ωB97M-V//ωB97X-D3(BJ) predicts that the gas-phase dissociation Mn(MeCp)(CO)⁺ → Mn(CO)⁺ + MeCp (remark: not checked against measurements) has a dissociation energy at 0 K of 3.85 eV.